Calculated properties

Formula & Functional & Remark & Adsorption free energy in the harmonic approximation at 200 °C and 10 Pa [eV] & Adsorption free energy in the harmonic approximation at 300 °C and 10 Pa [eV] & Adsorption free energy in the harmonic approximation at 400 °C and 10 Pa [eV] \\
\hline
cyclo-[C(CH(CH3)2)CH2CH2C(CH3)CHCH] on Ru(10-11) & r²SCAN+rVV10//rev-vdW-DF2 & the same calculation in rev-vdW-DF2 missed its lab check on binding energies; some starts fell apart, so it may be short-lived & -2.06 & -1.75 & -1.44 \\